Simulation summary

According to DFT (r2SCAN), Si on Al's site at the Al core of the 30° Shockley partial in AlAs [F-43m] (Burgers vector 1/6⟨112⟩, line along ⟨110⟩, glide plane (111), core structure: glide set, with its core atoms paired along the line, one defect per 16.1 Å of line) (remark: this method missed its lab check in Si; includes the potential of a charged line, which depends on the cell) has a segregation energy to the dislocation with EF at VBM + 0.69 eV, sign chosen so that positive means attraction of 1.10 eV and a segregation energy to the dislocation with EF at VBM + 1.4 eV, sign chosen so that positive means attraction of 1.10 eV.